Computed values

Calculations on Cu_Au in HfAuN (R-3m) (1 in 8) with vdW-DF2 yield a substitution energy of 1.0 eV.

With DFT-r2SCAN, we obtain for neutral La_i in LaZn2Al2 (I4/mmm) (25-atom cell) a density of states within about 0.4 eV of the Fermi level of 0.348 states/eV per atom.

Calculations on LaCu2InO4 (P-3m1) with HSE12s+SOC yield a theoretical smallest direct gap of 2.789 eV and a hole mass (harmonic mean over directions) of 2.580 m_e.

With DFT-r2SCAN, we obtain for Mg_Si in tetragonal Pt2Si (1 in 8) (remark: doubtful) a density of states within about 0.4 eV of the Fermi level of 0.299 states/eV per atom.